Calculated properties

Task: estimate the PBEsol result for the zinc iron selenide Zn25Fe2Se27 (space group I-4m2) (pair arrangement: intermediate).
Answer: total spin magnetic moment of the cell 8 μB and largest single-site spin moment (m_max) 3.187 μB

Task: estimate the PET-OMat-S (machine-learned potential) result for P_Se in Cd2Hg2S3Se (space group Pm) (1/4 substitution).
Answer: ΔE_sub 1.26 eV

Task: estimate the r2SCAN result for CaMgLa4Se5S (space group Pm).
Answer: formation enthalpy -2.10 eV/atom

Q: What does PBEsol give for LaRhSn3 (space group I4mm) (remark: without LO-TO splitting)?
A: The top zone-centre optical mode is 235 1/cm.

Q: What does r2SCAN give for Ir6SnGe2B6 (space group Fmmm)?
A: The crystallographic density Dx is 13.50 g/cm^3, the nearest-neighbor distance averaged over all atoms is 2.266 Å, the a-axis lattice constant is 4.506 Å, the cell parameter along the b axis is 11.85 Å, the unit-cell edge length c is 13.66 Å and the mean bond length at the Ge site for 8-fold coordination is 2.697 Å.

Q: What does optB88-vdW give for Pt_Ta in 1T-TaS2 (space group P-3m1) (1/9 substitution)?
A: The density of electronic states g(E) within roughly 0.4 eV on either side of the Fermi level is 0.461 states/eV per atom.

Q: What does LDA give for Zn_Ga in scandium gallium arsenide Sc10Ga3As3 (space group P-62m) (1/6 substitution)?
A: The density of electronic states g(E) within roughly 0.4 eV on either side of the Fermi level is 0.834 states/eV per atom.

Task: estimate the OFR2 result for Ag_Pt^0 in Mo-Pt-Ag compound Mo6PtAg (space group Pm-3) (supercell of 32 atoms).
Answer: density of electronic states g(E) within roughly 0.4 eV on either side of the Fermi level 0.894 states/eV per atom

Task: estimate the PET-MAD-S 1.6 (machine-learned potential) result for the yttrium silicide Y3Si4 (space group Cmcm).
Answer: formation enthalpy -0.76 eV/atom

Task: estimate the rev-vdW-DF2 result for HfTiSSe2Te (space group Pm).
Answer: average volume per atom 24.2 Å³ per atom

Q: What does HSE06+D3(BJ) give for P_S in NiN2S2 (space group C2/m) (25% P-doped)?
A: The calculated largest energy gap near the Fermi level is 0.231 eV and the calculated E_LUMO − E_HOMO is 0.000 eV.

Q: What does PBEsol+DMFT give for S substituting for N in Mn3SnN (space group Pm-3m) (1 in 7)?
A: The highest long-lived on-site d-electron moment in the paramagnetic (PM) phase is 1.486 μB and the maximum equal-time d-shell moment is 2.419 μB.

Q: What does PBEsol give for Sb_Bi in Gd-Au-Bi compound Gd3Au3Bi4 (space group I-43d) (1/16 substitution)?
A: The total spin magnetic moment of the cell is 84 μB and the largest single-site spin moment (m_max) is 6.955 μB.

Task: estimate the r²SCAN+D3(BJ) result for a sheet of In3Ga3SeTe5 (space group Cm) (1 layer) (remark: doubtful).
Answer: electron affinity (EA) 3.60 eV

Q: What does HSE06 give for Te_Sb (site 5 of 7) in indium gallium antimonide In2Ga5Sb7 (space group P1) (1/14 substitution) (remark: doubtful)?
A: The ΔE_sub is 0.46 eV.

Q: What does HSE06 give for Ir_V in cubic HfV2O7 (space group Pa-3) (1/8 substitution)?
A: The a-axis lattice constant is 8.882 Å, the avg. dopant–NN distance (4 neighbors) is 1.812 Å and the volume change per atom is 0.528 %.

Task: estimate the WC result for the (11-20) facet of Ru-Ni-Cu compound RuNi2Cu2 (space group R-3m) (slab thickness = 6.4 Å) (remark: doubtful: it includes the strain energy of another functional's geometry).
Answer: γ_surf 2.67 J/m²

Q: What does PBEsol give for V_Al^0 in yttrium scandium aluminum nitride YSc2AlN4 (space group R-3m) (supercell of 32 atoms) (remark: doubtful: the moment doesn't fit the electron count, so bands are partly filled on this k-mesh)?
A: The calculated largest energy gap near the Fermi level is 0.320 eV and the calculated E_LUMO − E_HOMO is 0.000 eV.

Q: What does HSE06 give for the (001) facet of hafnium rhodium silicide HfRhSi (space group Pnma) (slab thickness = 11.1 Å) (remark: doubtful: it includes the strain energy of another functional's geometry)?
A: The γ_surf is 2.69 J/m².

Q: What does r2SCAN give for V_N^0 in chromium rhodium nitride Cr2RhN (space group P-6m2) (supercell of 36 atoms)?
A: The density of electronic states g(E) within roughly 0.4 eV on either side of the Fermi level is 0.929 states/eV per atom.

Task: estimate the r2SCAN result for the (10-10) surface of CoAg2Cu3 (space group P-3m1) (4.6 Å film).
Answer: magnetization M 0.32 μB per atom

Task: estimate the r²SCAN+D3(BJ) result for F_i^0 in palladium fluoride PdF5 (space group C2/c) (supercell of 36 atoms).
Answer: maximum displacement of a host atom from its unrelaxed position 1.323 Å

Task: estimate the HSE06 result for the (11-20) facet of AlBAs2 (space group R3m) (slab thickness = 3.7 Å).
Answer: calculated lowest direct band-gap energy E_dir 1.841 eV

Task: estimate the optPBE-vdW result for the (001) facet of tungsten gallium aluminum germanide W3GaAl3Ge2 (space group C2) (slab thickness = 6.7 Å).
Answer: density of electronic states g(E) within roughly 0.2 eV on either side of the Fermi level 0.647 states/eV per atom

Q: What does r²SCAN+rVV10 give for the strontium iron ruthenium oxide SrFeRuO6 (space group P312)?
A: The magnetization M is 0.67 μB per atom.

Task: estimate the HSE06 result for Mg2SeTe (space group P4/mmm).
Answer: calculated largest energy gap near the Fermi level 1.417 eV and calculated E_LUMO − E_HOMO 1.417 eV

Task: estimate the LDA result for Zr6CuBi2 (space group P-62m).
Answer: density of electronic states g(E) within roughly 0.4 eV on either side of the Fermi level 0.898 states/eV per atom

Task: estimate the PBEsol result for the (010) facet of yttrium scandium oxide YScO4 (space group Cm) (slab thickness = 7.1 Å).
Answer: electron affinity (EA) 1.49 eV

Task: estimate the PBEsol result for AgSbS2 (space group Pnma) (remark: without LO-TO splitting).
Answer: top zone-centre optical mode 327 1/cm

Q: What does PBEsol give for a (001) film of Y-Ru-Ag compound Y6Ru5Ag (thickness ≈ 7 Å, indexed as {110} in the underlying cubic cell, Os substituted for the outermost Ru)?
A: The density of electronic states g(E) within roughly 0.2 eV on either side of the Fermi level is 1.242 states/eV per atom.

Q: What does r2SCAN give for Sn_In in Hf-Zr-In-Al compound HfZrInAl (space group P4mm) (1/8 substitution)?
A: The density of electronic states g(E) within roughly 0.4 eV on either side of the Fermi level is 0.602 states/eV per atom.

Task: estimate the HSE06 result for the (110) surface of CdPo (space group F-43m) (9.5 Å film).
Answer: calculated lowest direct band-gap energy E_dir 1.358 eV